Simulation summary

We ran r2SCAN on PtFe (Pmma) and found that its magnetisation is 1.51 T and its spin polarisation at Fermi level is -52 %. In the lab, PtFe (P4/mmm) shows a saturation magnetisation of 1.43 T (298 K).
We ran r2SCAN on Sc$_6$PSe$_2$S$_3$ (C2/m) and found that its wavelength (dip in reflectance) is 480 nm and its reflectance (dip in reflectance) is 10 %.
We ran r2SCAN on Zn$_4$PdTi$_5$ (Pmmm) and found that its net moment is 0.00 μB/atom.
We ran r2SCAN on Rb$_2$SrSe$_2$O$_8$ (R$\bar{3}$m) and found that its bulk over shear modulus is 2.13, its longitudinal sound speed is 3.98 km/s, its transverse sound speed is 2.14 km/s, its mean sound speed is 2.39 km/s, its Debye temperature is 281 K and its minimum lattice thermal conductivity is 0.72 W/(m K).